compound & symmetry & system & method & ideal shear strength (ISS) [GPa] & shear strain at peak stress [%] \\
\hline
WSb$_2$O$_6$ & Pc, no. 7 & plane: (1 0 0), along: 0 0 -1 & r²SCAN & 1.8 & 9 \\